Calculated properties

## 3R-copper(I) aluminate
AFQMC results
E_coh: 5.532 eV atom⁻¹